DFT results

Compound & System & Method & Remark & Minimum non-bonding separation of adsorbate N from surface Si [Å] & Largest change in F–N bond distance upon adsorption [Å] \\
\hline
NF3 adsorbed on Si(110), with one H on each top Si atom & coverage 0.80 per nm², intact & r2SCAN+rVV10 & at best metastable, as a reacted form is lower in r2SCAN+rVV10 & 3.41 & -0.001 \\